Simulation summary

[RPBE] CoSi2 [Fm-3m, no. 225], CaF2 prototype, tensile axis ∥ [210], all other σij = 0: tensile Cauchy stress σ at a strain of 1% = 1.49 GPa, tensile Cauchy stress σ at a strain of 2.5% = 3.65 GPa, tensile Cauchy stress σ at a strain of 5% = 6.96 GPa, tensile Cauchy stress σ at a strain of 7.5% = 9.95 GPa, tensile Cauchy stress σ at a strain of 10% = 12.6 GPa
[GGA-PBEsol] RuAl [Pm-3m, no. 221], tensile axis ∥ [100], all other σij = 0: tensile Cauchy stress σ at a strain of 1% = 2.24 GPa, tensile Cauchy stress σ at a strain of 2.5% = 5.42 GPa, tensile Cauchy stress σ at a strain of 5% = 10.2 GPa, tensile Cauchy stress σ at a strain of 7.5% = 14.5 GPa, tensile Cauchy stress σ at a strain of 10% = 18.1 GPa, tensile Cauchy stress σ at a strain of 12.5% = 21.2 GPa
[r²SCAN] GaN [P6_3mc, no. 186], ordered alloy with Be substituting for 1 of 8 Ga atoms, wurtzite, charge-neutral Ga7BeN8 supercell, space group P3m1, uniaxial tension along [0001], other stress components relaxed: tensile Cauchy stress σ at a strain of 1% = 3.27 GPa, tensile Cauchy stress σ at a strain of 2.5% = 8.27 GPa, tensile Cauchy stress σ at a strain of 5% = 16.2 GPa, tensile Cauchy stress σ at a strain of 7.5% = 23.4 GPa, tensile Cauchy stress σ at a strain of 8.8% = 25.6 GPa, tensile Cauchy stress σ at a strain of 9.4% = 26.0 GPa
[r²SCAN] TaN [P-6m2, no. 187], WC prototype, [2-1-10] tensile loading, all other stresses zero: tensile Cauchy stress σ at a strain of 1% = 5.75 GPa, tensile Cauchy stress σ at a strain of 2.5% = 14.0 GPa, tensile Cauchy stress σ at a strain of 5% = 26.5 GPa, tensile Cauchy stress σ at a strain of 7.5% = 36.8 GPa, tensile Cauchy stress σ at a strain of 10% = 45.5 GPa, tensile Cauchy stress σ at a strain of 12.5% = 52.5 GPa
[RPBE] TaAl3 [I4/mmm, no. 139], D022 structure, in tension along [001], other stresses relaxed: tensile Cauchy stress σ at a strain of 15% = 24.9 GPa
[r²SCAN] Ni [Fm-3m, no. 225], tensile axis ∥ [110], all other σij = 0: tensile Cauchy stress σ at a strain of 1% = 2.83 GPa, tensile Cauchy stress σ at a strain of 2.5% = 6.14 GPa, tensile Cauchy stress σ at a strain of 5% = 9.88 GPa, tensile Cauchy stress σ at a strain of 6.2% = 10.8 GPa, tensile Cauchy stress σ at a strain of 7.5% = 11.4 GPa, tensile Cauchy stress σ at a strain of 8.5% = 11.6 GPa
[r²SCAN] Ta [Im-3m, no. 229], constant hydrostatic P = 8 GPa, tension ∥ [111], other σij relaxed, σ and ε referenced to the state under P alone (remark: past the first instability in r2SCAN): tensile Cauchy stress σ at a strain of 22.5% = 27.6 GPa, tensile Cauchy stress σ at a strain of 25% = 29.7 GPa, tensile Cauchy stress σ at a strain of 27.5% = 31.7 GPa, tensile Cauchy stress σ at a strain of 30% = 33.1 GPa, tensile Cauchy stress σ at a strain of 32.5% = 34.1 GPa, tensile Cauchy stress σ at a strain of 35% = 34.8 GPa
[GGA-PBEsol] ZnO [P6_3mc, no. 186], WZ, [2-1-10] tension, other σij = 0: tensile Cauchy stress σ at a strain of 1% = 1.11 GPa, tensile Cauchy stress σ at a strain of 2.5% = 2.85 GPa, tensile Cauchy stress σ at a strain of 5% = 5.62 GPa, tensile Cauchy stress σ at a strain of 7.5% = 8.33 GPa, tensile Cauchy stress σ at a strain of 10% = 11.0 GPa, tensile Cauchy stress σ at a strain of 12.5% = 13.3 GPa
[r²SCAN] AlN [P6_3mc, no. 186], WZ, [2-1-13] tension, other σij = 0: tensile Cauchy stress σ at a strain of 1% = 3.18 GPa, tensile Cauchy stress σ at a strain of 2.5% = 7.82 GPa, tensile Cauchy stress σ at a strain of 5% = 15.2 GPa, tensile Cauchy stress σ at a strain of 7.5% = 22.0 GPa, tensile Cauchy stress σ at a strain of 10% = 28.2 GPa, tensile Cauchy stress σ at a strain of 12.5% = 33.6 GPa
[RPBE] Mo [Im-3m], in uniaxial strain normal to (100), lateral lattice held (remark: past the first instability in r2SCAN): tensile Cauchy stress σ at a strain of 30% = 40.9 GPa, tensile Cauchy stress σ at a strain of 33% = 40.4 GPa
[r²SCAN] NiAl [Pm-3m, no. 221], tensile axis ∥ [110], all other σij = 0 (remark: past the first instability in r2SCAN): tensile Cauchy stress σ at a strain of 10% = 19.7 GPa, tensile Cauchy stress σ at a strain of 12.5% = 22.9 GPa, tensile Cauchy stress σ at a strain of 15% = 25.4 GPa, tensile Cauchy stress σ at a strain of 17.5% = 27.1 GPa, tensile Cauchy stress σ at a strain of 20% = 28.1 GPa, tensile Cauchy stress σ at a strain of 22.5% = 28.3 GPa
[GGA-PBEsol] InP [F-43m, no. 216], constant hydrostatic P = 8 GPa, tension ∥ [100], other σij relaxed, σ and ε referenced to the state under P alone (remark: past the first instability in r2SCAN): tensile Cauchy stress σ at a strain of 20% = 16.0 GPa, tensile Cauchy stress σ at a strain of 22.5% = 17.9 GPa, tensile Cauchy stress σ at a strain of 25% = 19.2 GPa, tensile Cauchy stress σ at a strain of 27.5% = 20.1 GPa, tensile Cauchy stress σ at a strain of 28.7% = 20.3 GPa, tensile Cauchy stress σ at a strain of 30% = 20.1 GPa
[RPBE] Cu [Fm-3m, no. 225], constant hydrostatic P = 4 GPa, tension ∥ [100], other σij relaxed, σ and ε referenced to the state under P alone: tensile Cauchy stress σ at a strain of 1% = 0.78 GPa, tensile Cauchy stress σ at a strain of 2.5% = 2.08 GPa, tensile Cauchy stress σ at a strain of 5% = 4.45 GPa, tensile Cauchy stress σ at a strain of 7.5% = 7.00 GPa
[r²SCAN] GaAs [F-43m, no. 216], tensile axis ∥ [211], all other σij = 0: tensile Cauchy stress σ at a strain of 1% = 1.20 GPa, tensile Cauchy stress σ at a strain of 2.5% = 2.97 GPa, tensile Cauchy stress σ at a strain of 5% = 5.70 GPa, tensile Cauchy stress σ at a strain of 7.5% = 8.15 GPa, tensile Cauchy stress σ at a strain of 10% = 10.2 GPa, tensile Cauchy stress σ at a strain of 12.5% = 11.9 GPa
[GGA-PBEsol] Rh [Fm-3m, no. 225], uniaxial tension along [100] superimposed on a constant hydrostatic tensile stress of 2 GPa, other stress components relaxed, stress and strain relative to the hydrostatic state (remark: past the first instability in r2SCAN): tensile Cauchy stress σ at a strain of 12.5% = 31.3 GPa, tensile Cauchy stress σ at a strain of 15% = 33.5 GPa, tensile Cauchy stress σ at a strain of 17.5% = 35.0 GPa, tensile Cauchy stress σ at a strain of 20% = 36.0 GPa, tensile Cauchy stress σ at a strain of 22.5% = 37.0 GPa, tensile Cauchy stress σ at a strain of 25% = 37.8 GPa
[GGA-PBEsol] Ru [P63/mmc], under a constant hydrostatic tension of 2 GPa, in tension along [0001], other stresses relaxed, stress and strain counted from the hydrostatic state (remark: past the first instability in r2SCAN): tensile Cauchy stress σ at a strain of 7.5% = 36.1 GPa, tensile Cauchy stress σ at a strain of 10% = 44.1 GPa, tensile Cauchy stress σ at a strain of 12.5% = 49.9 GPa, tensile Cauchy stress σ at a strain of 15% = 52.8 GPa, tensile Cauchy stress σ at a strain of 17.5% = 53.4 GPa, tensile Cauchy stress σ at a strain of 20% = 52.9 GPa
[RPBE] HfO2 [P21/c], baddeleyite structure, axes a < b < c, β = 100°, in tension along [010], other stresses relaxed: tensile Cauchy stress σ at a strain of 7.8% = 16.1 GPa
[RPBE] SiO2 [P3_121, no. 152], alpha-quartz form, loaded perpendicular to (11-20), transverse cell dimensions held constant: tensile Cauchy stress σ at a strain of 6% = 9.31 GPa, tensile Cauchy stress σ at a strain of 9% = 14.8 GPa, tensile Cauchy stress σ at a strain of 12% = 20.1 GPa, tensile Cauchy stress σ at a strain of 15% = 24.9 GPa, tensile Cauchy stress σ at a strain of 18% = 29.2 GPa, tensile Cauchy stress σ at a strain of 21% = 32.9 GPa
[GGA-PBEsol] LiTaO3 [R3c, no. 161], LiNbO3 prototype, [10-1-1] tensile loading, all other stresses zero: tensile Cauchy stress σ at a strain of 10% = 9.97 GPa, tensile Cauchy stress σ at a strain of 12.5% = 8.81 GPa
[GGA-PBEsol] LiNbO3 [R3c, no. 161], LiNbO3 prototype, [10-11] tensile loading, all other stresses zero (remark: the structure may change to another form before the highest stress; past the first instability in r2SCAN): tensile Cauchy stress σ at a strain of 10% = 9.76 GPa, tensile Cauchy stress σ at a strain of 12.5% = 9.81 GPa, tensile Cauchy stress σ at a strain of 15% = 10.6 GPa, tensile Cauchy stress σ at a strain of 17.5% = 11.4 GPa, tensile Cauchy stress σ at a strain of 17.8% = 11.5 GPa, tensile Cauchy stress σ at a strain of 18.1% = 11.6 GPa
[RPBE] CeO2 [Fm-3m, no. 225], CaF2 prototype, tensile axis ∥ [110], all other σij = 0 (remark: past the first instability in r2SCAN): tensile Cauchy stress σ at a strain of 15% = 11.0 GPa, tensile Cauchy stress σ at a strain of 17.5% = 11.6 GPa, tensile Cauchy stress σ at a strain of 20% = 12.1 GPa, tensile Cauchy stress σ at a strain of 22.5% = 12.3 GPa, tensile Cauchy stress σ at a strain of 25% = 12.4 GPa, tensile Cauchy stress σ at a strain of 27.5% = 12.3 GPa
[RPBE] W [Im-3m], in tension along [221], other stresses relaxed: tensile Cauchy stress σ at a strain of 1% = 3.60 GPa, tensile Cauchy stress σ at a strain of 2.5% = 8.42 GPa, tensile Cauchy stress σ at a strain of 5% = 15.3 GPa, tensile Cauchy stress σ at a strain of 7.5% = 21.0 GPa, tensile Cauchy stress σ at a strain of 10% = 25.0 GPa, tensile Cauchy stress σ at a strain of 12.5% = 28.5 GPa
[RPBE] Ga2O3 [C2/m], β-gallia-type structure, axes b < c < a, β = 104°, in uniaxial strain normal to (001), lateral lattice held (remark: past the first instability in r2SCAN): tensile Cauchy stress σ at a strain of 9.8% = 21.1 GPa, tensile Cauchy stress σ at a strain of 10.1% = 20.8 GPa, tensile Cauchy stress σ at a strain of 10.5% = 15.2 GPa, tensile Cauchy stress σ at a strain of 12% = 6.69 GPa
[GGA-PBEsol] Al2O3 [R-3c], corundum-type structure, in tension along [2-1-13], other stresses relaxed: tensile Cauchy stress σ at a strain of 11.2% = 25.8 GPa, tensile Cauchy stress σ at a strain of 12.5% = 23.9 GPa
[GGA-PBEsol] Pt2Si [I4/mmm, no. 139], tensile axis ∥ [110], all other σij = 0: tensile Cauchy stress σ at a strain of 1% = 3.13 GPa, tensile Cauchy stress σ at a strain of 1.38% = 4.32 GPa, tensile Cauchy stress σ at a strain of 1.75% = 5.36 GPa, tensile Cauchy stress σ at a strain of 2.1% = 5.88 GPa, tensile Cauchy stress σ at a strain of 2.3% = 5.76 GPa, tensile Cauchy stress σ at a strain of 2.5% = 5.28 GPa
[RPBE] TiN [Fm-3m, no. 225], under uniaxial strain perpendicular to (111), in-plane lattice parameters fixed (remark: past the first instability in r2SCAN): tensile Cauchy stress σ at a strain of 33% = 84.2 GPa, tensile Cauchy stress σ at a strain of 36% = 86.7 GPa, tensile Cauchy stress σ at a strain of 39% = 88.5 GPa, tensile Cauchy stress σ at a strain of 42% = 89.5 GPa, tensile Cauchy stress σ at a strain of 45% = 89.8 GPa, tensile Cauchy stress σ at a strain of 48% = 89.0 GPa
[r²SCAN] WSi2 [I4/mmm], C11b structure, in tension along [100], other stresses relaxed: tensile Cauchy stress σ at a strain of 1% = 4.09 GPa, tensile Cauchy stress σ at a strain of 2.5% = 9.79 GPa, tensile Cauchy stress σ at a strain of 5% = 18.2 GPa, tensile Cauchy stress σ at a strain of 7.5% = 25.5 GPa, tensile Cauchy stress σ at a strain of 10% = 31.8 GPa, tensile Cauchy stress σ at a strain of 12.5% = 37.0 GPa
[r²SCAN] Ir [Fm-3m, no. 225], uniaxial tension along [100] superimposed on a constant hydrostatic tensile stress of 2 GPa, other stress components relaxed, stress and strain relative to the hydrostatic state (remark: past the first instability in r2SCAN): tensile Cauchy stress σ at a strain of 12.5% = 43.7 GPa, tensile Cauchy stress σ at a strain of 15% = 47.1 GPa, tensile Cauchy stress σ at a strain of 17.5% = 49.0 GPa, tensile Cauchy stress σ at a strain of 20% = 50.0 GPa, tensile Cauchy stress σ at a strain of 22.5% = 50.1 GPa, tensile Cauchy stress σ at a strain of 25% = 49.9 GPa
[GGA-PBEsol] MoSi2 [I4/mmm], C11b structure, in tension along [110], other stresses relaxed (remark: past the first instability in r2SCAN): tensile Cauchy stress σ at a strain of 12.5% = 35.2 GPa, tensile Cauchy stress σ at a strain of 15% = 38.1 GPa, tensile Cauchy stress σ at a strain of 17.5% = 40.1 GPa, tensile Cauchy stress σ at a strain of 20% = 41.2 GPa, tensile Cauchy stress σ at a strain of 22.5% = 41.5 GPa, tensile Cauchy stress σ at a strain of 25% = 41.2 GPa